Task: estimate the PBE0-D3(BJ)//ωB97X-D3(BJ) result for the gas-phase dissociative ionization e⁻ + LaCl2(NEt2) → LaCl(NEt2) + Cl⁺ + 2 e⁻ (remark: not checked against measurements).
Answer: reaction threshold energy from thermochemistry at 0 K 18.26 eV

Task: estimate the PBE0-D3(BJ)//ωB97X-D3(BJ) result for the gas-phase dissociative ionization e⁻ + Cr(CO)5(CNMe) → Cr(CO)4(CNMe)⁺ + CO + 2 e⁻ (CNMe: methyl isocyanide) (remark: the double hybrid and the other functionals disagree; a ground state's spin is unsure).
Answer: reaction threshold energy from thermochemistry at 0 K 8.89 eV

Q: What does PBE0-D3(BJ)//ωB97X-D3(BJ) give for the gas-phase ion-pair formation e⁻ + NbF5(OMe2) → NbF4(OMe2)⁺ + F⁻ + e⁻ (remark: not checked against measurements)?
A: The reaction threshold energy from thermochemistry at 0 K is 9.00 eV.

Task: estimate the CCSD(T)//ωB97X-D3(BJ) result for the gas-phase dissociative ionization e⁻ + InMe(Me-amd) → In(Me-amd)⁺ + CH3 + 2 e⁻ (Me-amd: N,N'-dimethylacetamidinato) (remark: not checked against measurements).
Answer: reaction threshold energy from thermochemistry at 0 K 7.95 eV

Q: What does ωB97M-V//ωB97X-D3(BJ) give for the gas-phase dissociative electron attachment e⁻ + NiCl2(tmeda) → NiCl(tmeda) + Cl⁻ (tmeda: tetramethylethylenediamine) (remark: not checked against measurements)?
A: The reaction threshold energy from thermochemistry at 0 K is 0.11 eV.

Q: What does r²SCAN-D4//ωB97X-D3(BJ) give for the gas-phase dissociative ionization e⁻ + SnCl3(hfac) → SnCl2(hfac) + Cl⁺ + 2 e⁻ (hfac: hexafluoroacetylacetonato) (remark: not checked against measurements)?
A: The reaction threshold energy from thermochemistry at 0 K is 16.36 eV.

Task: estimate the ωB97M-V//ωB97X-D3(BJ) result for the gas-phase dissociative ionization e⁻ + CrO2(OEt)2 → CrO2(OEt)⁺ + OEt + 2 e⁻ (remark: not checked against measurements; a structure keeps a stray imaginary mode).
Answer: reaction threshold energy from thermochemistry at 0 K 12.60 eV

Task: estimate the ωB97M-V//ωB97X-D3(BJ) result for the gas-phase dissociative ionization e⁻ + HfCl3(NMe2) → HfCl3 + NMe2⁺ (rearranged) + 2 e⁻ (remark: not checked against measurements).
Answer: reaction threshold energy from thermochemistry at 0 K 9.96 eV

Task: estimate the PBE0-D3(BJ)//ωB97X-D3(BJ) result for the gas-phase dissociative ionization e⁻ + Co(NH2)(cod) → Co(NH2)⁺ + cod + 2 e⁻ (cod: 1,5-cyclooctadiene) (remark: not checked against measurements).
Answer: reaction threshold energy from thermochemistry at 0 K 9.26 eV

Q: What does PBE0-D3(BJ)//ωB97X-D3(BJ) give for the gas-phase dissociative electron attachment e⁻ + SbH(NEtMe)2 → Sb(NEtMe)2⁻ + H (remark: not checked against measurements)?
A: The reaction threshold energy from thermochemistry at 0 K is 1.55 eV.

Task: estimate the CCSD(T)//ωB97X-D3(BJ) result for the gas-phase dissociative electron attachment e⁻ + SnH(OMe)3 → Sn(OMe)3⁻ + H (remark: not checked against measurements).
Answer: reaction threshold energy from thermochemistry at 0 K -0.09 eV

Task: estimate the B2GP-PLYP-D3(BJ)//ωB97X-D3(BJ) result for the gas-phase dissociative ionization e⁻ + BMe3(NHMe2) → BMe2(NHMe2)⁺ + CH3 + 2 e⁻ (remark: not checked against measurements).
Answer: reaction threshold energy from thermochemistry at 0 K 8.18 eV